First-principles data

[rev-vdW-DF2] Ge4SSe3 (Pm), -0.75% uniaxial strain along [010]: elastic strain energy = 0.214 meV/atom, axial stress under uniaxial loading (tensile positive) = -0.418 GPa
[Tersoff (force field)] Si₇C (C2/m), (001) plane strained biaxially by +2.25%: elastic strain energy = 11.20 meV/atom, mean in-plane normal stress in the tension-positive convention = 4.570 GPa
[PET-OMat-S (machine-learned potential)] FeAl₂F₉ (P3̄m1), (0001) plane strained biaxially by +1%: elastic strain energy = 1.255 meV/atom, mean in-plane normal stress in the tension-positive convention = 1.548 GPa
[PET-OMat-S+D3(BJ) (machine-learned potential)] ordered CdSe₀.₂₅Te₀.₇₅ (Pmm2), (100) plane strained biaxially by -3%: elastic strain energy = 11.48 meV/atom, mean in-plane normal stress in the tension-positive convention = -1.845 GPa